r2SCAN+rVV10 gives mercury indium gallium telluride (HgInGaTe4) (P2_12_12_1, orthorhombic) a ΔEf of -0.36 eV/atom.